When Nb<sub>5</sub>Ir (Cmmm) is calculated with r²SCAN, the reflectance (450 nm) is 58 %, the reflectance (550 nm) is 68 %, the reflectance (633 nm) is 70 % and the reflectance (650 nm) is 70 %. When Mg2Au4InSn (R-3m) is calculated with r²SCAN, the reflectance (450 nm) is 82 %, the reflectance (550 nm) is 81 %, the reflectance (633 nm) is 82 % and the reflectance (650 nm) is 81 %. We ran r²SCAN on Y5ScZn6 (Cmmm) and found that its reflectance (450 nm) is 48 %, its reflectance (550 nm) is 48 %, its reflectance (633 nm) is 49 % and its reflectance (650 nm) is 49 %. When Au<sub>2</sub>AgSn (Pmmn) is calculated with r²SCAN, the reflectance (450 nm) is 70 %, the reflectance (550 nm) is 70 %, the reflectance (633 nm) is 70 % and the reflectance (650 nm) is 70 %. When LaAu<sub>3</sub>Al<sub>4</sub> (P4/mmm) is calculated with r²SCAN, the reflectance (450 nm) is 45 %, the reflectance (550 nm) is 45 %, the reflectance (633 nm) is 54 % and the reflectance (650 nm) is 58 %. We ran r²SCAN on Mn<sub>2</sub>ZnC (P6<sub>3</sub>/mmc) and found that its reflectance (450 nm) is 46 %, its reflectance (550 nm) is 48 %, its reflectance (633 nm) is 53 % and its reflectance (650 nm) is 53 %. We ran r2SCAN+rVV10 on La<sub>6</sub>AsP<sub>3</sub>Se<sub>2</sub> (C2/m) and found that its reflectance (450 nm) is 29 %, its reflectance (550 nm) is 28 %, its reflectance (633 nm) is 25 % and its reflectance (650 nm) is 25 %. When Ti<sub>2</sub>VIr (P4<sub>2</sub>/mmc) is calculated with r²SCAN, the reflectance (450 nm) is 55 %, the reflectance (550 nm) is 64 %, the reflectance (633 nm) is 65 % and the reflectance (650 nm) is 66 %. We ran r²SCAN on Ti<sub>2</sub>Ni<sub>5</sub>Cu (I4/mmm) and found that its reflectance (450 nm) is 66 %, its reflectance (550 nm) is 66 %, its reflectance (633 nm) is 66 % and its reflectance (650 nm) is 66 %. We ran r²SCAN on PrPt<sub>4</sub>B (P6/mmm) and found that its reflectance (450 nm) is 55 %, its reflectance (550 nm) is 60 %, its reflectance (633 nm) is 61 % and its reflectance (650 nm) is 62 %. When LaNiGa<sub>11</sub> (C2/m) is calculated with r²SCAN, the reflectance (450 nm) is 74 %, the reflectance (550 nm) is 74 %, the reflectance (633 nm) is 76 % and the reflectance (650 nm) is 76 %. We ran r²SCAN on PrMnGe (P4/nmm) and found that its reflectance (450 nm) is 44 %, its reflectance (550 nm) is 49 %, its reflectance (633 nm) is 52 % and its reflectance (650 nm) is 51 %. We ran r²SCAN on Ta<sub>2</sub>Nb<sub>4</sub>Si<sub>5</sub> (Ibam) and found that its reflectance (450 nm) is 50 %, its reflectance (550 nm) is 48 %, its reflectance (633 nm) is 50 % and its reflectance (650 nm) is 51 %. We ran r²SCAN on Y5Ag4Al (P4/mmm) and found that its reflectance (450 nm) is 40 %, its reflectance (550 nm) is 49 %, its reflectance (633 nm) is 54 % and its reflectance (650 nm) is 53 %. When antiperovskite Co<sub>3</sub>PdN is calculated with r²SCAN, the reflectance (450 nm) is 47 %, the reflectance (550 nm) is 59 %, the reflectance (633 nm) is 55 % and the reflectance (650 nm) is 55 %. When CaYPtSi3 (Imm2) is calculated with r²SCAN, the reflectance (450 nm) is 45 %, the reflectance (550 nm) is 40 %, the reflectance (633 nm) is 48 % and the reflectance (650 nm) is 48 %.